First-principles data

Ca2Ti2O5Br2 (I4/mmm, #139) | r²SCAN+rVV10 | total magnetic moment per atom 0.00 μB per atom
SrCaU2O8 (R-3m, #166) | PBE0 | total magnetic moment per atom 0.00 μB per atom
Na3MoCl6 (P-31c, #163) | r²SCAN+rVV10 | total magnetic moment per atom 0.00 μB per atom
Zn3Se2S (Cc, #9) | DFT-HSE06 | total magnetic moment per atom 0.00 μB per atom
PHSF2 (P21/c) | r²SCAN+rVV10 | total magnetic moment per atom 0.00 μB per atom
Cd2Ge2Sb3P (C2, #5) | r²SCAN+rVV10 | total magnetic moment per atom 0.00 μB per atom
MoRuP (Pnma) | r²SCAN+rVV10 | total magnetic moment per atom 0.00 μB per atom
Al5Ge (Cmmm, #65) | DFT-PBEsol | total magnetic moment per atom 0.00 μB per atom
ScO (Fm-3m, #225) | r²SCAN+rVV10 | total magnetic moment per atom 0.00 μB per atom
BiInO4 (Cmmm, #65) | DFT-HSE06 | total magnetic moment per atom 0.00 μB per atom
PrNi2Ga3 (Cmcm, #63) | DFT-r2SCAN (remark: 4f moments left out) | total magnetic moment per atom 0.00 μB per atom
YNi2In (Pmma) | DFT-r2SCAN | total magnetic moment per atom 0.00 μB per atom
Zr5C3Bi2 (R-3m, #166) | DFT-r2SCAN | total magnetic moment per atom 0.00 μB per atom
Ba7Cu24MgO32 (Cm, #8) | r²SCAN+U | total magnetic moment per atom 0.00 μB per atom
diaspore (AlO(OH)) | r²SCAN+rVV10 | total magnetic moment per atom 0.00 μB per atom
Ba3Ir2Zn7 (I4/mmm) | DFT-r2SCAN | total magnetic moment per atom 0.00 μB per atom
La4AuCl3 (I4/mmm, #139) | r²SCAN+rVV10 | total magnetic moment per atom 0.00 μB per atom
LiNiNbO4 (P4_322, #95) | DFT-HSE06 | total magnetic moment per atom 0.00 μB per atom
DyMnGe (Pnma, #62) | DFT-r2SCAN (remark: 4f moments left out) | total magnetic moment per atom 0.00 μB per atom
NaNdPdO3 (C2/m, #12) | DFT-r2SCAN (remark: 4f moments left out) | total magnetic moment per atom 0.00 μB per atom
BaW2O6 (C2/m, #12) | DFT-HSE06 | total magnetic moment per atom 0.00 μB per atom
Sr16HgZn7P16 (P1) | HSEsol | total magnetic moment per atom 0.00 μB per atom
Ca15MgGe16N32 (I-4) | r²SCANh | total magnetic moment per atom 0.00 μB per atom
Ba2MnO3 (C2/c, #15) | DFT-r2SCAN | total magnetic moment per atom 0.00 μB per atom
NbWO5 (C2/c, #15) | r²SCAN+U | total magnetic moment per atom 0.00 μB per atom
Mg4ThTi5O16 (Cm, #8) | r²SCANh | total magnetic moment per atom 0.00 μB per atom
SrHfO3 (R-3) | DFT-r2SCAN | total magnetic moment per atom 0.00 μB per atom
Ba8CrRh7F40 (P-1, #2) | HSEsol (remark: the magnetic order is undecided) | total magnetic moment per atom 0.05 μB per atom
Zr3SnO7 (P2_1, #4) | DFT-r2SCAN | total magnetic moment per atom 0.00 μB per atom
Sr3Ni2Ga9 (Immm, #71) | r²SCAN+rVV10 | total magnetic moment per atom 0.00 μB per atom
YAg16In15Se16S16 (C2, #5) | HSEsol | total magnetic moment per atom 0.00 μB per atom
BaCdCl4 (I4_1/a, #88) | r²SCAN+rVV10 | total magnetic moment per atom 0.00 μB per atom